[hybrid DFT (HSE06)] bixbyite In2O3 [No. 206], complex formed by a hydrogen interstitial defect and carbon on the oxygen site (H_i–C_O), charge 0, spin 1/2, about C1 symmetry, nucleus: In with 5 O at 2.14 to 2.22 Å and 1 C at 2.40 Å, 2.4 Å from the atom with the most spin (remark: this charge is never the stable one; the isotropic part lacks core polarization): smallest-magnitude principal component of the indium-115 hyperfine interaction = -14.4 MHz, principal ¹¹⁵In hyperfine coupling constant of intermediate magnitude = -40.2 MHz, principal ¹¹⁵In hyperfine coupling constant of largest magnitude = -42.0 MHz